Simulation summary

1. hexagonal CoZn (#191): PET-OMat-S (machine-learned potential) (remark: without LO-TO splitting) top zone-centre optical mode 298 cm^-1
2. Ni3In2Bi2 (C2/m): PET-OMat-S (machine-learned potential) (remark: without LO-TO splitting) top zone-centre optical mode 187 cm^-1
3. CoCu3 (R-3m): MEAM (force field) (remark: without LO-TO splitting) top zone-centre optical mode 232 cm^-1
4. WMoSSe3 (Pmn21): PET-OMat-S+D3(BJ) (machine-learned potential) (remark: without LO-TO splitting) top zone-centre optical mode 400 cm^-1